vdW-DF-cx predicts that SSe2Ti [P2_1/m] has a magnetic moment per atom of 0.00 Bohr magnetons per atom.

r2SCAN meta-GGA gives Hf8C5 [R-3m] a magnetic moment per atom of 0.00 Bohr magnetons per atom.

r2SCAN meta-GGA predicts that Re3H [P-31m] has a magnetic moment per atom of 0.00 Bohr magnetons per atom.

r2SCAN meta-GGA gives CrGeTa [P-62m] a magnetic moment per atom of 0.77 Bohr magnetons per atom.

r²SCAN+rVV10 gives ordered Ga0.5Al0.5N [I-42d] a magnetic moment per atom of 0.00 Bohr magnetons per atom.

r2SCAN meta-GGA gives CaNi3O6 [Cmmm] a magnetic moment per atom of 0.00 Bohr magnetons per atom.

r2SCAN meta-GGA predicts that MgNZr3 [Pm-3m] has a magnetic moment per atom of 0.00 Bohr magnetons per atom.

r²SCAN+U gives Ba3Mn7O10 [Cmcm] a magnetic moment per atom of 0.00 Bohr magnetons per atom.